Simulation summary

r2SCAN with HSE06's shift gives amorphous silicon yttrium boron oxide (Si0.4Y0.32B0.28O1.7) (remark: a learned potential made the glass) a computed optical band gap Eg from the Tauc plot of 6.496 eV and a n at 633 nm of 1.667.
r2SCAN with HSE06's shift gives amorphous Si56Li29Y15 oxide (remark: a learned potential made the glass) a computed optical band gap Eg from the Tauc plot of 6.571 eV and a n at 633 nm of 1.610.
r2SCAN with HSE06's shift gives amorphous Bi48Ta35Pb17 oxide (remark: a learned potential made the glass) a computed optical band gap Eg from the Tauc plot of 3.512 eV and a n at 633 nm of 2.311.
r2SCAN with HSE06's shift predicts that amorphous boron calcium oxide (B0.65Ca0.35O1.325) (remark: a learned potential made the glass) has a computed optical band gap Eg from the Tauc plot of 6.893 eV and a n at 633 nm of 1.622.
r2SCAN with HSE06's shift predicts that amorphous aluminum silicon phosphorus boron oxide (Al0.61Si0.16P0.12B0.11O1.7) (remark: a learned potential made the glass) has a computed optical band gap Eg from the Tauc plot of 6.595 eV and a n at 633 nm of 1.592.
r2SCAN with HSE06's shift gives amorphous Te-Ge-Se-Ga (19 at.% Ge, 12 at.% Se and 11 at.% Ga, balance Te) (remark: a learned potential made the glass; this method failed a lab check: Tauc gap, between like materials) a computed optical band gap Eg from the Tauc plot of 0.759 eV.
r2SCAN with HSE06's shift predicts that amorphous aluminum boron calcium oxide (Al0.73B0.15Ca0.12O1.44) (remark: a learned potential made the glass) has a computed optical band gap Eg from the Tauc plot of 5.899 eV and a n at 633 nm of 1.662.
r2SCAN with HSE06's shift gives amorphous Si53B47 oxynitride with 46% N (remark: a learned potential made the glass) a computed optical band gap Eg from the Tauc plot of 4.962 eV and a n at 633 nm of 1.691.
r2SCAN with HSE06's shift gives amorphous tantalum hafnium lanthanum oxide (Ta0.75Hf0.19La0.06O2.345) (remark: a learned potential made the glass) a computed optical band gap Eg from the Tauc plot of 4.778 eV and a n at 633 nm of 2.063.
r2SCAN with HSE06's shift predicts that amorphous Ge38Sb22Te40 (remark: a learned potential made the glass; this method failed a lab check: Tauc gap, between like materials) has a computed optical band gap Eg from the Tauc plot of 0.323 eV.
r2SCAN with HSE06's shift predicts that amorphous AlHfON (29.4 at.% Al, 12.6 at.% Hf, 35.4 at.% O and 22.6 at.% N) (remark: a learned potential made the glass) has a computed optical band gap Eg from the Tauc plot of 4.173 eV and a n at 633 nm of 2.034.
r2SCAN with HSE06's shift predicts that amorphous In55Ga37W8 oxide (remark: a learned potential made the glass) has a computed optical band gap Eg from the Tauc plot of 3.048 eV and a n at 633 nm of 2.048.
r2SCAN with HSE06's shift gives amorphous B-Al-O (cation ratio B:Al = 69:31) (remark: a learned potential made the glass) a computed optical band gap Eg from the Tauc plot of 7.147 eV and a n at 633 nm of 1.529.
r2SCAN with HSE06's shift predicts that amorphous Hf53Al39Ta8 oxide (remark: a learned potential made the glass) has a computed optical band gap Eg from the Tauc plot of 5.270 eV and a n at 633 nm of 1.953.
r2SCAN with HSE06's shift gives amorphous LaHfON (21.7 at.% La, 18.5 at.% Hf, 40 at.% O and 19.7 at.% N) (remark: a learned potential made the glass) a computed optical band gap Eg from the Tauc plot of 3.283 eV and a n at 633 nm of 2.280.
r2SCAN with HSE06's shift gives amorphous Se-Ge-As (36 at.% Ge and 26 at.% As, balance Se) (remark: a learned potential made the glass; this method failed a lab check: Tauc gap, between like materials) a computed optical band gap Eg from the Tauc plot of 0.873 eV.
r2SCAN with HSE06's shift predicts that amorphous As21Se79 (remark: a learned potential made the glass; this method failed a lab check: Tauc gap, between like materials) has a computed optical band gap Eg from the Tauc plot of 1.521 eV.
r2SCAN with HSE06's shift gives amorphous HfLaON (32.5 at.% Hf, 5.7 at.% La, 38.3 at.% O and 23.5 at.% N) (remark: a learned potential made the glass) a computed optical band gap Eg from the Tauc plot of 3.597 eV and a n at 633 nm of 2.373.
r2SCAN with HSE06's shift gives amorphous aluminum magnesium oxide (Al0.68Mg0.32O1.34) (remark: a learned potential made the glass) a computed optical band gap Eg from the Tauc plot of 5.049 eV and a n at 633 nm of 1.670.
r2SCAN with HSE06's shift predicts that amorphous lanthanum aluminum titanium oxide (La0.66Al0.21Ti0.13O1.565) (remark: a learned potential made the glass) has a computed optical band gap Eg from the Tauc plot of 4.715 eV and a n at 633 nm of 2.037.
r2SCAN with HSE06's shift predicts that amorphous Ge47Te36Se17 (remark: a learned potential made the glass; this method failed a lab check: Tauc gap, between like materials) has a computed optical band gap Eg from the Tauc plot of 0.467 eV.
r2SCAN with HSE06's shift predicts that amorphous Hf59Ta28Al13 oxide (remark: a learned potential made the glass) has a computed optical band gap Eg from the Tauc plot of 4.997 eV and a n at 633 nm of 2.054.
r2SCAN with HSE06's shift gives amorphous Nb-doped Ta2O5 (6 cation % Nb) (remark: a learned potential made the glass) a computed optical band gap Eg from the Tauc plot of 4.597 eV and a n at 633 nm of 2.112.
r2SCAN with HSE06's shift gives amorphous LaZrON (29.3 at.% La, 12 at.% Zr, 40.5 at.% O and 18.2 at.% N) (remark: a learned potential made the glass) a computed optical band gap Eg from the Tauc plot of 3.222 eV and a n at 633 nm of 2.326.